Computed values

Calculations on an In atom (bonded to 6 O; 2.78 Å from the defect) at interstitial H (charge -1; as a hydroxyl; nearest metals Zn at 2.4 Å, In at 2.7 Å, In at 2.8 Å, Ga at 2.8 Å and Ga at 3.0 Å) in amorphous oxide with a metal composition of In:Ga:Zn = 1:3:2 with r2SCAN meta-GGA (remark: such values missed their lab check, which had only other elements; a learned potential made the glass; it may ionize in a larger cell; metals trap two of the electrons, and in HSE06 such forms are almost never as stable as charge +1) yield an indium-115 quadrupolar coupling C_Q of -130 MHz and a quadrupolar asymmetry of 0.81. With r2SCAN with HSE06 band edges, we obtain for a substitutional As impurity at the O site in triclinic ordered Hf0.5Zr0.5O2 in P-1 (chemically ordered alloy, 2i lattice site, neighbour shell of 1 Hf, 2 Zr and 1 O with mean radius 2.20 Å) (remark: an unsure finite-size correction; the host's gap may be too narrow; this method missed its lab check) a (+5/+3) level relative to the valence band maximum of 1.82 eV and a (+5/+3) level's depth below the conduction band minimum of 3.55 eV.